First-principles data

Task: estimate the optB88-vdW//rev-vdW-DF2 result for adsorbed H2 on the iridium (111) surface already bearing 1.2 methylcyclopentadienyl groups per square nanometer (1.61 nm² surface supercell) (remark: the same calculation in rev-vdW-DF2 missed its lab check on clean surfaces; the clean surface's cell may differ in width).
Answer: change in adsorption energy relative to the clean surface (positive = weaker binding) -0.05 eV

Task: estimate the RPBE//rev-vdW-DF2 result for the oxygen adatom on the (110) face of molybdenum with a pre-existing C5H5 adlayer of 2.3 rings per nm² (1.75 nm² surface supercell) (remark: the same calculation in rev-vdW-DF2 missed its lab check on clean surfaces; the clean surface's cell may differ in width).
Answer: change in adsorption energy relative to the clean surface (positive = weaker binding) 0.11 eV

Q: What does optB88-vdW//rev-vdW-DF2 give for Al(Me-amd)(CH3) adsorbed on Al-terminated θ-CuAl2(001) precovered with 8.2 N per nm² (1.46 nm² cell, Me-amd: N,N'-dimethylacetamidinate) (remark: the same calculation in rev-vdW-DF2 missed its lab check on clean surfaces; the surface itself rearranges; the search may have missed a lower arrangement of the layer; may include a further rebuilding of the surface; it binds differently on the clean surface)?
A: The change in adsorption energy relative to the clean surface (positive = weaker binding) is -0.85 eV.

Q: What does optB88-vdW//rev-vdW-DF2 give for CHOH adsorbed on Rh(211) precovered with 1.7 hfac per nm² (1.78 nm² cell, hfac: hexafluoroacetylacetonate) (remark: the same calculation in rev-vdW-DF2 missed its lab check on clean surfaces; an adsorbed state may be short-lived; the search may have missed a lower arrangement of the layer; the clean surface's cell may differ in width)?
A: The change in adsorption energy relative to the clean surface (positive = weaker binding) is 0.04 eV.

Task: estimate the optB88-vdW//rev-vdW-DF2 result for O2(ads) on O-precovered Ru(10-15) with an O areal density of 8.9 × 10^14 cm⁻² (1.35 nm² surface supercell) (remark: the same calculation in rev-vdW-DF2 missed its lab check on clean surfaces; the layer rearranges into a higher form than its reference, and a lower one may exist; an adsorbed state may be short-lived; it may split as it lands; the search may have missed a lower arrangement of the layer).
Answer: change in adsorption energy relative to the clean surface (positive = weaker binding) 1.14 eV

Q: What does rev-vdW-DF2 give for the C adatom on CO-precovered, Si-terminated CoSi2(111) (3.6 CO per nm²) (1.12 nm² surface supercell) (remark: this method missed its lab check on clean surfaces; the surface itself rearranges)?
A: The change in adsorption energy relative to the clean surface (positive = weaker binding) is 0.76 eV.

Q: What does optB88-vdW//rev-vdW-DF2 give for SiH4 adsorbed on the Cl-precovered (8.5 nm⁻²), Co/Si-terminated CoSi(100) surface (1.17 nm² surface supercell) (remark: the same calculation in rev-vdW-DF2 missed its lab check on clean surfaces; the surface itself rearranges; it may split as it lands; it binds differently on the clean surface)?
A: The change in adsorption energy relative to the clean surface (positive = weaker binding) is 0.69 eV.

Q: What does r2SCAN+rVV10//rev-vdW-DF2 give for Al(CH3)3 adsorbed on Al-terminated RuAl(100) precovered with 2.5 acac per nm² (1.61 nm² cell, acac: acetylacetonate) (remark: the same calculation in rev-vdW-DF2 missed its lab check on clean surfaces; the clean surface's cell may differ in width; it binds differently on the clean surface)?
A: The change in adsorption energy relative to the clean surface (positive = weaker binding) is -0.01 eV.